Within r2SCAN+rVV10, a single Mg adatom on bare InP(110) (unreacted with the surface) (remark: this method missed its lab check; the intact adatom is only metastable) is found to have a binding energy against the free atom (positive if bound) of 1.82 eV.
Mg/Ir(111) (single adatom) (no reaction with the surface) was studied in RPBE (remark: the same calculation in r2SCAN+rVV10 missed its lab check), where its binding energy against the free atom (positive if bound) equals 2.19 eV.